We ran HISS on S on C's site near the interface of SiO2 on 4H-SiC(11-20) (2.2 Å into the 4H-SiC from interface 1) (remark: one site in one model; the same calculation in HSE06 missed its lab check) and found that its (+1/0) charge transition level above the VBM of 4H-SiC is 1.84 eV.